First-principles data

B2 NiMn by r2SCAN+rVV10 => density of states within about 0.4 eV of the Fermi level 0.501 states/eV per atom, spin polarisation near the Fermi level -37.96 %, largest spin moment on one atom 3.834 μB
NaMgCuF6 in P312, (11-20) surface, 5.1 Å film by r2SCAN (remark: doubtful: the run may have ended in a false, metastable or unconverged electronic or spin state) => largest spin moment on one atom 0.063 μB
CdZn$_{3}$S$_{3}$Se in P3m1, no. 156 by PBE0@PBE => theoretical widest gap near the Fermi level 2.436 eV, theoretical gap between filled and empty levels 2.436 eV
Hf2Ge in P-62m by r2SCAN => lattice constant a 7.335 Å, lattice constant c 3.751 Å
Co2PtNi2Al5 in P4/mmm by vdW-DF2 (remark: doubtful: it includes the strain energy of another functional's geometry) => energy of formation -0.62 eV per atom
Ta6WMo in I4/mmm by EAM (force field) => shear modulus (Hill average) 78.38 GPa, Young's modulus (Hill average) 209.0 GPa, elastic constant C11 324.3 GPa, elastic constant C12 130.0 GPa, elastic constant C13 170.6 GPa, elastic constant C33 287.2 GPa
Mg$_{2}$SiO$_{4}$ in P$\bar{3}$m1, no. 164, point defect $\mathrm{Ag_{Si}}$, sublattice concentration 1/4 by DSH (remark: doubtful) => theoretical widest gap near the Fermi level 5.053 eV [measured: undoped Mg2SiO4 (forsterite, Pnma): band gap = 8.8 eV]
NaLiRu2O4 in Fdd2 by r2SCAN => density 6.600 g/cm³, mean distance to the nearest neighbour 1.990 Å, lattice constant a 10.19 Å, lattice constant b 10.50 Å, lattice constant c 5.573 Å, mean distance from Li to its 6 nearest neighbours 2.092 Å
Ta3CrAl2C2 in P3m1, neutral Ta-on-Cr antisite, 32-atom cell by r2SCAN => mean outward shift of the defect site's first shell of neighbours 0.053 Å, largest shift of a host atom 0.136 Å
Cs$_{3}$TeO$_{3}$F$_{3}$ in R3, no. 146 by HSE06 => lattice constant a 6.774 Å, lattice constant c 16.63 Å
Ag$_{5}$Cu$_{3}$ in Cm, no. 8, point defect $\mathrm{v_{Cu}}^{0}$ (next to 8 Ag and 4 Cu), supercell size: 32 atoms by r2SCAN => density of states within about 0.4 eV of the Fermi level 0.273 states/eV per atom
ordered Hf$_{1.5}$Zr$_{0.5}$N in P$\bar{3}$m1, no. 164 by BEEF-vdW => density of states within about 0.4 eV of the Fermi level 0.666 states/eV per atom
Sc$_{3}$NiIn$_{2}$ in P4/mmm, no. 123 by WC (remark: doubtful: a missing or small moment may come from starting with too little spin, or none) => largest spin moment on one atom 0.000 μB
Ir2Pt in Cmcm, Zn substituting for Pt, 1 in 12 by r2SCAN => substitution energy -0.65 eV
OsAl2 in I4/mmm, (100) surface, 9.5 Å film by HSE12 => work function 4.05 eV
Ru$_{6}$NiAl$_{7}$ in R$\bar{3}$, no. 148, point defect $\mathrm{Sn_{Al}}$ (next to 2 Ni and 6 Ru), sublattice concentration 1/14 by PBEsol => density of states within about 0.4 eV of the Fermi level 0.659 states/eV per atom
L12 TiIr$_{3}$, (311) face, 5.8 Å thick film by r2SCAN => density of states within about 0.2 eV of the Fermi level 0.851 states/eV per atom
Pd$_{7}$ZnSb$_{2}$As$_{2}$ in I4/mmm, no. 139, (001) face, 14.9 Å thick film by SevenNet-0 (machine-learned potential) => surface energy 0.72 J/m²
SrAg$_{2}$Zn in R3m, no. 160, point defect $\mathrm{Ag_{i}}^{0}$, supercell size: 32 atoms by HISS => density of states within about 0.4 eV of the Fermi level 0.360 states/eV per atom
NiAu$_{2}$Zn$_{3}$ in P4/mmm, no. 123, (101) face, 8.6 Å thick film by HSE06 => density of states within about 0.2 eV of the Fermi level 0.254 states/eV per atom
Zr2AuAl2 in C2/m by PET-OMat-S (machine-learned potential) => shear modulus (Hill average) 51.08 GPa, Young's modulus (Hill average) 133.2 GPa, Poisson's ratio (Hill average) 0.303
Cu$_{2}$GeTe$_{3}$ in Cm, no. 8, point defect $\mathrm{Pt_{Cu}}$, sublattice concentration 1/10 by r2SCAN+SOC => density of states within about 0.4 eV of the Fermi level 0.256 states/eV per atom
La$_{2}$AsTe in P4/mmm, no. 123 by HSE06 => theoretical band gap 0.00 eV
K$_{4}$Cu$_{2}$SbBi in Amm2, no. 38, point defect $\mathrm{Se_{Sb}}$, sublattice concentration 1/4 by PBEsol (remark: doubtful) => substitution energy -0.63 eV
Ga$_{5}$Al$_{2}$As$_{5}$Sb$_{2}$ in P1, no. 1, point defect $\mathrm{Sn_{Ga}}$ (site 1 of 5), sublattice concentration 1/10 by r2SCAN => theoretical widest gap near the Fermi level 0.708 eV, theoretical gap between filled and empty levels 0.000 eV
MgMoF$_{6}$ in R$\bar{3}$, no. 148 by TM => spin polarisation near the Fermi level 100 %, largest spin moment on one atom 1.706 μB
LaY$_{2}$Pd$_{9}$ in P4/mmm, no. 123 by PBEsol => density of states within about 0.4 eV of the Fermi level 0.542 states/eV per atom
Pb3Se2Te in P-3m1, (11-20) surface, 6.6 Å film by r2SCAN => mean distance to the nearest neighbour 2.968 Å, distance between the film's outermost nuclei 4.661 Å, shortest distance between two atoms 2.861 Å
Sc2Co3Pt in R-3m by PBEsol => elastic constant C13 109.5 GPa, elastic constant C33 252.1 GPa, elastic constant C44 81.55 GPa, largest spin moment on one atom 1.075 μB, Poisson's ratio (Hill average) 0.311
V$_{4}$Fe$_{5}$Ga in P4/mmm, no. 123, (101) face, 8.4 Å thick film by PBEsol (remark: doubtful) => theoretical band gap 0.00 eV
BaCd2 in Imma, (110) surface, 8.8 Å film by HSE12 => work function 2.78 eV
double perovskite LiLa$_{2}$NbO$_{6}$, (010) face, 11.5 Å thick film by HSE06 => surface energy 0.97 J/m²